First-principles data

formula	system	theory	remark	ΔE$_{ZPE}$ (free gas + empty glass → pre-reactive complex) [eV]	ZPE correction to ΔE$_{rxn}$ (relative to the separated gas molecule and glass) [eV]
a-SiO$_{2}$ with a low mass density	reaction Si-O + H2 → Si-H + H-O of one molecule with one Si-O bond, single typical site: bond length 1.61 Å, Si under attack with 4 O neighbors, departing O with 2 Si neighbors and a bond angle of 125°	r2SCAN+rVV10	the glass is a bond-switching model	0.09	0.24
GeSe in the amorphous state	reaction Ge-Ge + H2O → Ge-OH + H-Ge of one molecule with one Ge-Ge bond, single reaction site chosen for low E$_{TS}$, 2.65 Å bond, first shell of attacked Ge: 2 Se and 2 Ge, of leaving Ge: 2 Se and 2 Ge, θ at the leaving atom = 99°, 108° and 140° relative to the bond	r2SCAN+rVV10	a learned potential made the glass	0.06	-0.04
HfAl$_{2}$O$_{5}$ in the amorphous state	reaction Al-O + H2 → Al-H + H-O of one molecule with one Al-O bond, single 1.8 Å bond picked for low TS energy, attacked Al 4-fold coordinated by O, leaving O 3-fold coordinated by Al with its other bonds at 120° and 131° to this one	r2SCAN+rVV10	a learned potential made the glass; other bonds change too; includes a lasting rearrangement of the glass	0.14	0.20
amorphous SiOₓ with x = 1.5 (modelled as Si44O66)	reaction Si-O + HCl → Si-Cl + H-O of one molecule with one Si-O bond, at one 1.66 Å bond picked for a low transition state, with the attacked Si bonded to 3 O and 1 Si, and the leaving O to 2 Si at an angle of 121° to the bond	r2SCAN+rVV10	the glass is a bond-switching model	0.06	0.14